{"formula": "zinc beryllium sulfide ZnBe₂S₃", "sg": "Cmc2₁, #36", "case": "(010) facet", "xc": "r2SCAN+rVV10", "surface energy [J/m^2]": 0.73}
{"formula": "VSeS", "sg": "Imma, #74", "case": "(110) facet", "xc": "r2SCAN meta-GGA", "work function Φ [eV]": 5.67}
{"formula": "intermetallic Ta₃NbRe₄", "sg": "I4/mmm, #139", "case": "(100) facet", "xc": "r2SCAN meta-GGA", "work function Φ [eV]": 4.77}
{"formula": "ZnB₂O₄", "sg": "I4̄, #82", "case": "(213) facet", "xc": "r2SCAN meta-GGA", "remark": "may be polar", "surface energy [J/m^2]": 1.21}
{"formula": "Sc4GeS2", "sg": "Cmcm", "case": "(023) surface", "xc": "r2SCAN+rVV10", "surface energy [J/m^2]": 1.26}
{"formula": "intermetallic Ta₂Co₃Al", "sg": "P6₃/mmc, #194", "case": "(0001) facet", "xc": "r2SCAN meta-GGA", "surface energy [J/m^2]": 2.55}
{"formula": "platinum tin silicide Pt₅SnSi", "sg": "P4/mmm, #123", "xc": "r2SCAN meta-GGA", "D_calc [g cm⁻³]": 16.72, "decomposition energy ΔEd (compound minus competing phases) [meV atom⁻¹]": -13, "E_coh per atom [eV/atom]": 5.76, "DOS at EF [per eV per atom]": 0.14}
{"formula": "strontium platinum oxide SrPtO₃", "sg": "R3̄, #148", "xc": "HSE06 hybrid DFT", "computed bandgap energy [eV]": 3.06}
{"formula": "intermetallic NaPt₂Cu₃", "sg": "P6/mmm, #191", "xc": "r2SCAN meta-GGA", "magnetization M [μ_B/atom]": 0.00}
{"formula": "CuBS2", "sg": "I-42d", "xc": "HSE06+D3", "magnetization M [μ_B/atom]": 0.00}
{"formula": "NaSr₂(SO₄)(SeO₄)(OH)", "sg": "P3₁21, #152", "xc": "HSE06 hybrid DFT", "computed bandgap energy [eV]": 5.47}
{"formula": "lanthanum gallium vanadium oxide La₃Ga₃V₂O₁₂", "sg": "Ia3̄d, #230", "xc": "r2SCAN meta-GGA", "heat of formation [eV/atom]": -2.90}
{"formula": "rhenium iridium silicide ReIrSi₂", "sg": "P2₁, #4", "case": "(021) facet", "xc": "r2SCAN meta-GGA", "surface energy [J/m^2]": 2.10}
{"formula": "NaLiSrGeO₄", "sg": "I4̄, #82", "xc": "HSE06 hybrid DFT", "computed minimum direct band gap [eV]": 5.65, "D_calc [g cm⁻³]": 4.17, "decomposition energy ΔEd (compound minus competing phases) [meV atom⁻¹]": 13}
{"formula": "lead magnesium chloride Pb₂MgCl₆", "sg": "P3̄, #147", "case": "ion: Mg, by: vacancy, directions: 1", "xc": "a search for hops corrected in HSE06 (with a learned potential, which alone relaxed some or all structures)", "HSE06 hybrid-functional diffusion barrier of magnesium vacancies along the easiest route [eV]": 0.76}
{"formula": "silver tungsten selenide Ag₂WSe₄", "sg": "I4̄2m, #121", "case": "elements: metals", "xc": "r2SCAN meta-GGA", "formation energy of the most stable exchange antisite pair [eV]": 2.33}
{"formula": "Co5MnAu6O12", "sg": "C2/m", "xc": "HSE06 hybrid DFT", "remark": "the magnetic order is undecided", "largest atom-resolved magnetic moment [Bohr magnetons]": 3.37, "saturation magnetisation μ_0M_s [T]": 0.17}
{"formula": "2H-WS2", "sg": "P63/mmc", "case": "scheme: MBD-FI, parts: layers", "xc": "HSE06+MBD-FI (on r2SCAN+rVV10's structures)", "interlayer binding energy (HSE06+MBD-FI) [meV/Å²]": 18.7}
{"formula": "RbTi₂O₄F", "sg": "Pna2₁, #33", "xc": "HSE06 hybrid DFT", "magnetization M [μ_B/atom]": 0.00}
{"formula": "NiCu4Ge", "sg": "P21/m", "case": "slab: large", "xc": "r2SCAN meta-GGA", "remark": "+0.86 eV and +0.72 eV on other faces", "r2SCAN-calculated ΔΔE_ads(H − Cl) [eV]": 0.50}
{"formula": "Ca₃GeSe₃S", "sg": "I4̄, #82", "xc": "r2SCAN+rVV10", "D_calc [g cm⁻³]": 3.84, "decomposition energy ΔEd (compound minus competing phases) [meV atom⁻¹]": 31, "E_coh per atom [eV/atom]": 4.55}
{"formula": "lithium tantalum sulfide LiTaS₂", "sg": "R3m, #160", "xc": "HSE06+D3", "heat of formation [eV/atom]": -1.53}
{"formula": "magnesium aluminum nitride MgAl₄N₄", "sg": "R3̄m, #166", "xc": "HSE06 hybrid DFT", "computed minimum direct band gap [eV]": 2.44}
{"formula": "Fe5Ni3", "sg": "P4/mmm", "case": "(102) surface", "xc": "r2SCAN meta-GGA", "work function Φ [eV]": 4.25}
{"formula": "Tm3BO6", "sg": "Cmc21", "case": "(111) surface", "xc": "r2SCAN meta-GGA", "surface energy [J/m^2]": 1.21}
{"formula": "scandium vanadium carbide Sc₉V₆C₁₄", "sg": "C2/m, #12", "xc": "r2SCAN meta-GGA", "cell volume per atom [Å^3/atom]": 11.4}
{"formula": "barium tantalum rhenium arsenide BaTa₁₆Re₆As₄", "sg": "P4/mmm, #123", "xc": "r2SCAN+rVV10", "cell volume per atom [Å^3/atom]": 18.3}
{"formula": "calcium nickel silicide Ca₂NiSi₃", "sg": "Fddd, #70", "xc": "DFT (PBEsol)", "computed bandgap energy [eV]": 0.00}
{"formula": "La4O5Te", "sg": "I-4m2", "case": "(001) surface", "xc": "r2SCAN meta-GGA", "remark": "may be polar", "surface energy [J/m^2]": 1.63}
{"formula": "magnesium technetium nitride Mg₅Tc₂N₈", "sg": "P1, #1", "xc": "r2SCAN meta-GGA", "D_calc [g cm⁻³]": 3.50, "E_coh per atom [eV/atom]": 4.58}
{"formula": "beryllium molybdenum nitride BeMoN₂", "sg": "R3m, #160", "xc": "HSE06 hybrid DFT", "computed bandgap energy [eV]": 1.75}
{"formula": "RbGaAl₂As₂Te₂", "sg": "I4̄m2, #119", "xc": "HSE06+D3", "computed bandgap energy [eV]": 1.76}